free-standing (101) slab of tetragonal (P42/nmc) HfO2 with 6 cation layers, indexed on a 3.6 × 3.6 × 5.2 Å cell, 1×2 cell, bare, doped with 2 La for Hf and 1 O vacancy per 89 Å² cell, dopants in the outermost cation layer | r2SCAN+rVV10 (remark: this method missed its lab check; the doped film is only metastable; the doped film is only metastable with the dopants in the middle) | E_seg(La) relative to mid-slab sites (negative if the segregated site is preferred) -1.906 eV per La